Crystal & Space group & Functional & Heat of formation [eV per atom] \\
\hline
MgHf4InN2 (magnesium hafnium indium nitride) & P-6m2, #187 & MS-B86bl & -0.91 \\